Calculated properties

According to LC-ωPBE-D3(BJ)/SMD//B3LYP-D4, Si cluster model Si(SiH3)3-H undergoing Si-H oxidation by aqueous ClO⁻ (3 further explicit waters, etchant at 1 mol/L, multistep oxidation) (remark: this method missed its lab check) has an overall free-energy barrier ΔG‡ (25 °C, largest climb from the reactants or any earlier minimum) of 124.6 kJ mol⁻¹ and a log10 of the pseudo-first-order Eyring rate constant per bond in s⁻¹ at 25 °C and 1 mol/L etchant of -9.0.

At the transition-state theory on rev-vdW-DF2//r2SCAN+rVV10 level, 3-hexyne adsorbed on bare C54-TiSi2(001) slab (1.57 nm² cell, gas at 10 Pa) (remark: not checked against measurements; the adsorbed molecule has a nearly broken bond; the slab has a lower form) shows a log10 θ_eq of the intact molecule at 250 °C, neglecting reactions of 0.0.